Computed values

N vacancy in a stack of monoclinic HfO2(010) between TiN(001) electrodes with 3.7 more O per nm², at a depth of 4.2 Å into the electrode from interface 1, bonded to 6 Ti, 9.4×10¹³ cm⁻² / DFT-PBEsol (remark: one site in one model; includes a wider rearrangement of the stack; not checked against measurements) / defect formation energy at the electrode Fermi level, referenced to N2 molecules: 2.50 eV
substitutional Cl on the O site in the W(110)/m-HfO2(010)/W(110) metal–insulator–metal stack, mixed Hf/W site (1 Hf, 2 W), 1.9 Å from the electrode's outermost plane at interface 1, 9.4×10¹³ cm⁻² / DFT-PBEsol (remark: one site in one model; includes another atom's leaving its site; not checked against measurements) / E_form (EF = electrode Fermi level, μ referenced to molecular Cl2 and O2): 2.25 eV
C vacancy in a stack of monoclinic HfO2(001) between Ti3AlC(001) electrodes, at a depth of 2.0 Å into the electrode from interface 1, bonded to 6 Ti, 7.5×10¹³ cm⁻² / DFT-HSE06 (remark: one site in one model; run without spin; not checked against measurements) / formation energy at the electrode's Fermi level (against graphite): 2.44 eV
O vacancy (V_O) in an MIM stack of amorphous ZrO2 with TiN(001) electrodes, 5.2 more O atoms/nm², mixed Ti/Zr site (1 Ti, 2 Zr), 2.0 Å from the electrode's outermost plane at interface 2, 8.6×10¹³ cm⁻² / DFT-HSE06 (remark: one site in one model; the defect moves or rebonds away from this site; includes another atom's leaving its site; includes a wider rearrangement of the stack; not checked against measurements) / defect formation energy at the electrode Fermi level, referenced to O2 molecules: 1.31 eV / ΔE for O scavenging from this site into an inner N site of the electrode, displaced N towards or into the interface (negative if favourable): 1.14 eV / reaction energy for O scavenging from this site by an existing N vacancy in the electrode (negative = exothermic): -3.03 eV / energy to move O from this site to the nearer interface (negative if favorable): 0.08 eV
O site occupied by F in a stack of amorphous SiO2 between two Mo(110) contacts with an extra 1.8 O per nm², 3.2 Å from the electrode's outer plane at interface 1, in the amorphous SiO2, at a site bonded to 2 Mo + 1 Si, 8.9×10¹³ per cm² / DFT-HSE06 (remark: one site in one model; the defect moves or rebonds away from this site; includes another atom's leaving its site; includes a wider rearrangement of the stack; not checked against measurements) / E_form (EF = electrode Fermi level, μ referenced to molecular F2 and O2): -0.19 eV
La-for-Hf substitution in the amorphous HfO2 layer of an Pt(111)-electrode stack, in a-HfO2, 8.9 Å from the outermost atomic plane of the electrode at interface 2, coordinated by 7 O, 9.9×10¹³ cm⁻² / DFT-HSE06 (remark: one site in one model; includes a wider rearrangement of the stack; run without spin; a hybrid's energy for a metal is a doubtful reference; not checked against measurements) / ΔE_form (Fermi level of the electrode, dhcp La and hcp Hf reference phases): 0.01 eV
an O vacancy in a stack of orthorhombic Hf0.5Zr0.5O2 between TiN(111) electrodes with 5.6 more O per nm², 8.8 Å from the electrode's outer plane at interface 2, in the orthorhombic Hf0.5Zr0.5O2, at a site bonded to 1 Hf + 2 Zr, 6.3×10¹³ per cm² / DFT-HSE06 (remark: one site in one model; includes a false magnetism of the electrode; not checked against measurements) / defect formation energy at the electrode Fermi level, referenced to O2 molecules: 6.39 eV / scavenging energy for moving this site's O to an interstitial site inside the electrode (negative = favourable): 7.48 eV / reaction energy for O scavenging from this site by an existing N vacancy in the electrode (negative = exothermic): 1.94 eV / energy to move O from this site to the nearer interface (negative if favorable): 2.55 eV
F-for-O substitution in the amorphous HfO2 layer of an Ru(0001)-electrode stack, 3.0 Å from the electrode's outer plane at interface 1, in the amorphous HfO2, at a site bonded to 3 Hf + 1 Ru, 10.5×10¹³ per cm² / DFT-PBEsol (remark: one site in one model; the defect moves or rebonds away from this site; includes another atom's leaving its site; includes a wider rearrangement of the stack; not checked against measurements) / E_form (EF = electrode Fermi level, μ referenced to molecular F2 and O2): -0.44 eV
substitutional F_O in the a-Ta2O5-based stack between TiN(001) electrodes, O excess 5.2 nm⁻², in a-Ta2O5, 10.6 Å from the outermost atomic plane of the electrode at interface 1, coordinated by 2 Ta, 8.6×10¹³ cm⁻² / LAK (remark: one site in one model; includes a wider rearrangement of the stack; not checked against measurements) / E_form (EF = electrode Fermi level, μ referenced to molecular F2 and O2): -0.47 eV
O_i in the Ru(0001)-electrode/amorphous SiO2/Ru(0001)-electrode stack with 1.1 nm⁻² of excess O, 1.1 angstrom from the electrode's outer atomic plane at interface no. 2, 10.5×10¹³ per square centimetre / DFT-PBEsol (remark: one site in one model; not checked against measurements) / defect formation energy at the electrode Fermi level, referenced to O2 molecules: -3.09 eV
F occupying one O lattice site in an orthorhombic-phase Hf0.5Zr0.5O2 stack with W(001) contacts on both sides, mixed W/Zr site (1 W, 2 Zr), 2.2 Å from the electrode's outermost plane at interface 2, 7.5×10¹³ cm⁻² / LAK (remark: one site in one model; includes a wider rearrangement of the stack; not checked against measurements) / E_form (EF = electrode Fermi level, μ referenced to molecular F2 and O2): 0.18 eV
V_O in an Mo(110)/m-HfO2(010)/Mo(110) stack with 5.6 extra O atoms per nm², interface #2, 6.9 Å from the electrode's outermost atomic layer, in the monoclinic phase of HfO2, CN = 4 (Hf), 9.4×10¹³/cm² / LAK (remark: one site in one model; not checked against measurements) / defect formation energy at the electrode Fermi level, referenced to O2 molecules: 6.67 eV / scavenging energy for moving this site's O to an interstitial site inside the electrode (negative = favourable): 6.01 eV / energy to move O from this site to the nearer interface (negative if favorable): 2.88 eV
N on O's site in a stack of amorphous HfO2 and amorphous SiO2 between TiN(001) electrodes with 1.7 more O per nm², 10.5 Å from the electrode's outer plane at interface 1 (with the amorphous HfO2) and 1.7 Å from the boundary between the oxides, in the amorphous HfO2, at a site bonded to 3 Hf, 8.6×10¹³ per cm² / DFT-r2SCAN (remark: one site in one model; includes a wider rearrangement of the stack; not checked against measurements) / E_form (EF = electrode Fermi level, μ referenced to molecular N2 and O2): 2.43 eV
Y on Al's site in a stack of amorphous Al2O3 between TiN(001) electrodes with 5.2 more O per nm², 3.6 Å from the electrode's outer plane at interface 1, in the amorphous Al2O3, at a site bonded to 1 N + 5 O, 8.6×10¹³ per cm² / DFT-HSE06 (remark: one site in one model; the defect moves or rebonds away from this site; includes a wider rearrangement of the stack; a hybrid's energy for a metal is a doubtful reference; not checked against measurements) / formation energy at the electrode's Fermi level (against hcp Y and fcc Al): -2.11 eV
N on O's site in a stack of amorphous Al2O3 between Ru(0001) electrodes, 1.4 Å from the electrode's outer plane at interface 1, at a site bonded to 2 Al + 1 Ru, 10.5×10¹³ per cm² / DFT-r2SCAN (remark: one site in one model; the defect moves or rebonds away from this site; not checked against measurements) / E_form (EF = electrode Fermi level, μ referenced to molecular N2 and O2): 2.48 eV